Calculated properties

interstitial-type H defect near the boundary of non-crystalline HfO$_2$ on non-crystalline InGa$_3$Zn$_2$O$_8$, site in a-HfO$_2$ at 3.8 Å from interface no. 2, bound to 1 O in the +1 state and to 3 Hf in the -1 state | HSE (remark: one site in one model; one charge is only metastable; this method missed its lab check) | +1/0 trap level above the valence band edge of amorphous InGa$_3$Zn$_2$O$_8$ 5.53 eV | E$_C$ − E$_t$ (+1/0, a-InGa$_3$Zn$_2$O$_8$) -2.67 eV | +1/0 trap level above the valence band edge of amorphous HfO$_2$ 5.44 eV | E$_C$ − E$_t$ (+1/0, a-HfO$_2$) 0.11 eV